First-principles data

Compound, Symmetry, System, Functional, Remark, Result
WCrFeAl, F-43m, "(110) surface plane, 4.1 Å film", r²SCAN, -, WF 4.8 eV
TiFe2Rh, F-43m, "(110) surface plane, 8.3 Å film", vdW-DF, doubtful, net magnetization 1.1 Bohr magnetons per atom
Cd2Hg3ZnSe6, P3m1, "Se_Hg⁰ defect (site 3 of 3), 36-atom cell", r²SCAN, -, mean outward NN displacement Δr around the defect 0.020 Å; maximum displacement of a host atom from its unrelaxed position 0.560 Å
Au2Ag4InSn3, Amm2, -, PET-OMat-S (machine-learned potential), -, E_f 0.0 eV atom⁻¹
SrGa2B2O7, Cmcm, "N substituting for O (site 4 of 4), 7.14% N", AM05, -, net spin magnetization integrated over the cell 1 μ_B; maximum site-projected spin moment 0.395 μ_B
Ti6BP2, P-62m, "H_i⁰ defect, 27-atom cell, from the pure elements", HSE, doubtful: it includes the strain energy of another functional's geometry, formation energy -0.2 eV
Ti5Co, P6_3/mmc, "V_Co⁰ defect, 36-atom cell, Ti-rich", r²SCAN+rVV10, -, formation energy 1.2 eV
MgCoAs, Pnma, "(010) surface plane, 3.9 Å film", DFT-LDA, -, computed band gap 0.0 eV